{"formula": "Bi(0001) on La2SiO5(100) (X1 oxyorthosilicate structure)", "xc": "r2SCAN+rVV10", "spacing [Å]": 2.82}
{"formula": "β-gallia-type Ga2O3 (100)–Rh (111) interface", "xc": "r2SCAN+rVV10", "spacing [Å]": 2.32}
{"formula": "anatase-type TiO2 (101)–Bi (0001) interface", "xc": "r2SCAN+rVV10", "spacing [Å]": 2.43}
{"formula": "AlF3 (01−12)–Ru (0001) interface", "xc": "r2SCAN+rVV10", "spacing [Å]": 2.09}
{"formula": "LiTaO3 (11−20)–Sb (0001) interface", "xc": "r2SCAN+rVV10", "spacing [Å]": 2.49}
{"formula": "Zn(0001) on NaF(001) (rock salt structure)", "xc": "r2SCAN+rVV10", "spacing [Å]": 2.76}
{"formula": "LiNbO3 (11−20)–Mo (110) interface", "xc": "r2SCAN+rVV10", "spacing [Å]": 1.42}
{"formula": "BaO-ended BaSnO3 (001)–Au (111) interface", "xc": "r2SCAN+rVV10", "spacing [Å]": 2.91}